Computed values

1. C7H10Se5 in P1: r2SCAN (remark: doubtful: it includes the strain energy of another functional's geometry) enthalpy of formation 0.1 eV/atom